Simulation summary

r²SCAN with HSE06 band edges gives Cu_Hf in monoclinic hafnium oxide (remark: a further charge may be stable; this method missed its lab check) a lowest stable charge of -3 e.